Computed values

r2SCAN meta-GGA predicts that TaZnAl (P4/nmm) (on the lattice of TaAuAl) has an electrical resistivity at 300 K of 26.4 micro-ohm cm.
r2SCAN meta-GGA predicts that MgRh$_{2}$Si (Fm$\bar{3}$m, no. 225) has an electrical resistivity at 300 K of 6.4 micro-ohm cm.
r2SCAN meta-GGA predicts that Mo$_{2}$RhNi (I4/mmm, no. 139) has an electrical resistivity at 300 K of 22.0 micro-ohm cm.
r2SCAN meta-GGA predicts that MoWB (Cmcm, no. 63) (on the lattice of NbWB) has an electrical resistivity at 300 K of 18.9 micro-ohm cm.
r2SCAN meta-GGA predicts that TaW$_{5}$Nb$_{2}$ (I4/mmm, no. 139) has an electrical resistivity at 300 K of 4.0 micro-ohm cm.
r2SCAN meta-GGA predicts that Ta$_{2}$NbWC$_{2}$ (P3m1, no. 156) has an electrical resistivity at 300 K of 17.4 micro-ohm cm.
r2SCAN meta-GGA gives HfZr$_{3}$C$_{2}$N$_{2}$ (Cmmm, no. 65) an electrical resistivity at 300 K of 14.0 micro-ohm cm.
GGA-PBEsol predicts that NbTiGe$_{2}$ (P2/m, no. 10) (on the lattice of HfTiGe2) has an electrical resistivity at 300 K of 42.5 micro-ohm cm.
r2SCAN meta-GGA predicts that CaCu$_{2}$GaGe (I4mm, no. 107) has an electrical resistivity at 300 K of 16.8 micro-ohm cm.
r2SCAN meta-GGA predicts that RhB (P$\bar{6}$m2, no. 187) has an electrical resistivity at 300 K of 55.2 micro-ohm cm.
GGA-PBEsol gives MgYAuCu (F$\bar{4}$3m, no. 216) (remark: doubtful: two programs disagree under PBEsol) an electrical resistivity at 300 K of 24.6 micro-ohm cm.
GGA-PBEsol gives Ti$_{2}$TaAl$_{3}$ (P2/m, no. 10) an electrical resistivity at 300 K of 21.9 micro-ohm cm.
GGA-PBEsol gives LaSc2S3 (P-3m1) an electrical resistivity at 300 K of 22.0 micro-ohm cm.
r2SCAN meta-GGA predicts that Ti4CuAlN2 (P-6m2) has an electrical resistivity at 300 K of 47.4 micro-ohm cm.
GGA-PBEsol predicts that Ta$_{2}$SiP (P4mm, no. 99) (on the lattice of W2SiP) has an electrical resistivity at 300 K of 18.9 micro-ohm cm.
r2SCAN meta-GGA predicts that W$_{3}$TaSi$_{8}$ (P4/mmm, no. 123) has an electrical resistivity at 300 K of 19.3 micro-ohm cm.
GGA-PBEsol predicts that BaLaZn$_{2}$Si$_{2}$ (P$\bar{3}$m1, no. 164) has an electrical resistivity at 300 K of 78.1 micro-ohm cm.
GGA-PBEsol gives PtRh$_{3}$ (Pm$\bar{3}$m, no. 221) an electrical resistivity at 300 K of 5.3 micro-ohm cm.
GGA-PBEsol gives HfTaMo4 (Cmmm) an electrical resistivity at 300 K of 5.4 micro-ohm cm.
GGA-PBEsol gives LaHfN$_{2}$ (R$\bar{3}$m, no. 166) an electrical resistivity at 300 K of 15.8 micro-ohm cm.
r2SCAN meta-GGA gives TiNb$_{2}$Mo$_{3}$ (P4/mmm, no. 123) an electrical resistivity at 300 K of 15.2 micro-ohm cm.
r2SCAN meta-GGA gives BaAu$_{3}$ (R$\bar{3}$m, no. 166) an electrical resistivity at 300 K of 26.1 micro-ohm cm.
r2SCAN meta-GGA predicts that VZn3Ga3 (R-3m) has an electrical resistivity at 300 K of 15.3 micro-ohm cm.
GGA-PBEsol predicts that ZrTiNb$_{2}$N$_{2}$ (Pm, no. 6) (on the lattice of ZrTiMo2N2) has an electrical resistivity at 300 K of 28.7 micro-ohm cm.